First-principles data

[RPBE//rev-vdW-DF2] SiH3N(C(CH3)(NCH(CH3)2))(CH(CH3)2) adsorbed on Ni/Si-terminated NiSi(111) (remark: the same calculation in rev-vdW-DF2 missed its lab check): ΔE_ads (negative for stable adsorption) = 0.68 eV, formation energy relative to CH4(g), NH3(g), SiH4(g) and H2(g) = 8.99 eV
[HSE06] N dangling bond (backed by two Si) with Se in place of the N near the interface of Si4O5N2 on Si(001), 4.5 Å from interface 2 on the amorphous Si4O5N2 side (remark: one site in one model; not checked against measurements): passivation reaction energy (negative if exothermic) exchanging atoms with trigonal Se and N2 molecules (Fermi level at mid-gap of Si) = -0.59 eV
[scalar-relativistic r²SCAN] isolated neutral H–Au atom pair, unrestricted formalism, lowest electronic state obtained: ⟨S²⟩ value at R = 1.3 Å = 0.00
[RPBE//r²SCAN+rVV10] HfO2(-111) (monoclinic, chlorinated surface, 9.2 Cl/nm²), reaction Hf* + 4 Cl* + 2 CH3SH(g) → Hf vacancy + HfCl2(SCH3)2(g) + 2 HCl(g) at a top Hf atom (originally bonded to 4 O and 3 Cl), A = 1.31 nm² per surface cell (remark: r2SCAN+rVV10 missed its lab check on which materials etch; includes the strain of a crowded layer; may include a rearrangement of the surface): overall energy of reaction per atom etched = -0.95 eV
[RPBE on r²SCAN+rVV10 geometries] ferroelectric o-phase (Pca21) Hf0.5Zr0.5O2 (111) layer between two grounded Ru (0001) contacts, 6 cation planes thick, ordered alloy, hcp Ru strained to fit the film, abrupt single-domain model, polarization counted from cubic fluorite, with La in place of all the outermost cations and 1/2 O removed for each outermost cation at its top interface, polarized toward the top interface (remark: the same calculation in HSE06 missed its lab check): electron Schottky barrier height with polarization pointing away from the interface = 1.56 eV, φBn at the interface where P points from the film into the electrode = 2.01 eV, depth of the valence-band maximum below the electrode Fermi level (P away from the interface) = 2.50 eV, Φp (P pointing toward the interface) = 2.05 eV
[r²SCAN-D4/SMD//B3LYP-D4] aqueous-phase reaction of HF2⁻ and NH4⁺ with the silicon cluster model Si(SiH3)F2-SiH3 that breaks the Si–Si bond, 3 more waters included explicitly, 1 mol dm⁻³ etchant with its components already associated, proceeds associatively (remark: this method missed its lab check): ΔG of the reactant complex vs. separated reactants (25 °C) = 22.0 kJ/mol, relative Gibbs energy of TS1 (Si-F formation, 25 °C, separated reactants taken as zero) = 22.5 kJ/mol, Gibbs energy change from the separated reactants to the first intermediate (adduct) at 25 °C = -1.8 kJ/mol, G_rel of intermediate 2 after bond scission and attachment of a new group to the center (25 °C, reference: separated reactants) = 53.4 kJ/mol, ΔG(INT3) vs. separated reactants (bond broken, new group on the center, 25 °C) = 30.6 kJ/mol, Gibbs free energy change from the separated reactants to the product complex at 25 °C = -124.5 kJ/mol
[r²SCAN+rVV10] initially clean beta-Si3N4(10-10) with 3 O substituted for 2 N at each of 4.5 × 10¹⁴ sites/cm², reaction 2 N(surface) + 3/2 O2(g) → 3 O(surface) + N2(g), A = 1.32 nm² per surface cell (remark: not checked against measurements; a rebuilt layer, which a real surface needn't reach; the slab may be too thin): average ΔE of reaction over the coverage range from zero to the present coverage = -12.10 eV
[harmonic transition-state theory on optB88-vdW//rev-vdW-DF2] dissociation of adsorbed SiCl3F into SiCl3* and F* on Si-terminated Mo5Si3(110) (remark: the same calculation in rev-vdW-DF2 missed its lab check on barriers): log10 of the forward rate coefficient in s⁻¹ at 200 °C = 2.9, log10 of the forward rate coefficient in s⁻¹ at 300 °C = 4.5, log10 of the forward rate coefficient in s⁻¹ at 400 °C = 5.6, log10 kb (s⁻¹ per site, unit coverages) at 300 °C = -0.5, log10 γ at 300 °C, γ = reaction probability per gas-surface collision = -7.7
[HSE06] 2H-AlN, aluminum–nitrogen divacancy (Vac_{Al}–Vac_{N}), charge -1, spin 1/2, about Cs symmetry, nucleus: Al with 4 N at 1.88 to 1.90 Å, 3.02 Å from the atom with the most spin, mean of 2 alike (remark: the isotropic part lacks core polarization): smallest-magnitude principal component of A(²⁷Al) = 5.45 MHz, intermediate-magnitude principal value of the ²⁷Al hyperfine tensor = 5.55 MHz, principal ²⁷Al hyperfine coupling of largest magnitude = 6.90 MHz
[ωB97X-D3(BJ)] gaseous SnMeEt⁺, doublet, cation of: ethyl(methyl)tin: shortest center-to-ligand Sn-C distance = 2.131 Å, maximum centre-to-ligand Sn–C distance = 2.168 Å, C–Sn–C interatomic angle = 116 °
[PBEsol] isolated Cu adatom on 2 ML of pseudomorphic Ir on Ru(0001) (remark: the same calculation in r2SCAN+rVV10 missed its lab check on metal adatoms; the added element's arrangement is assumed): adatom adsorption energy, E_ads = E(slab+atom) − E(slab) − E(atom) = -3.670 eV
[optB88-vdW//rev-vdW-DF2] reaction of adsorbed MoH with adsorbed H to give adsorbed Mo and adsorbed H2 on the Si-terminated (110) surface of Mo3Si (remark: this method puts whole depositions too far uphill): reaction energy at infinite separation of the adsorbed species = 0.09 eV